DFT results

Calculations on a neutral native Mo interstitial (Mo_i) in orthorhombic Mo2 Se8 V1 W1 (Pmm2) (supercell size: 24 atoms) with GFN1-xTB (tight binding) (remark: doubtful: the cells may differ in a second way, such as a distortion that only some of them made, so their differences needn't come from the stated change) yield a DOS near E_F (about ±0.4 eV) of 0.718 states/eV per atom.